Simulation summary

compound; symmetry; system; method; result
cubic Cs2TiI6; -; -; r2SCAN+rVV10; electron band mass 2.05 mₑ
orthorhombic CaPbO3; -; -; r²SCAN; ΔH_f -1.95 eV atom⁻¹
LaAuSi; P-6m2; (10-10) facet; r2SCAN+rVV10; E_surf 1.42 J m⁻²
farringtonite (Mg3(PO4)2); -; -; r²SCAN; magnetic moment 0.00 μB/atom
HfTiSe; P4/nmm; -; HSE06; calculated energy gap 0.00 eV
silver-doped SnSe with a dopant concentration of 10^16.3 cm⁻³, grown at 300 °C and anion share 1; -; -; VASP (PBEsol with hybrid band edges); "log10 of the free hole concentration p in cm⁻³ 18.00; acceptor ionisation energy 0.00916 eV; decimal logarithm of the compensation charge density in cm⁻³ 12.02; solid solubility as log10(atoms/cm³) 18.27; dopant chemical potential relative to saturation -0.250 eV"
BaRh2B2H; I4/mmm; (001) facet; r²SCAN; E_surf 0.50 J m⁻²
Ca2ZnSi2O7; P-421m; -; r2SCAN+U, scaled to measurement; Mn²⁺ luminescence energy from r2SCAN+U 2.42 eV
MoIrPd; P-3m1; -; r²SCAN; ΔH_f -0.12 eV atom⁻¹
Al2O3: the α-Al2O3(0001) surface with 1 O and 3 H added, structure 231c74; -; -; our DFT code (PBEsol); energy relative to the starting structure -2.88 eV
CsZr2Te3; P-6m2; -; GGA-PBEsol; "volumetric mass density 6.65 g/cc; density of states at the Fermi level 0.84 per eV per atom"
cubic NpPd3; -; -; r²SCAN; "volumetric mass density 13.07 g/cc; energy relative to competing phases -108 meV/atom; cohesion energy 4.88 eV atom⁻¹; density of states at the Fermi level 0.79 per eV per atom"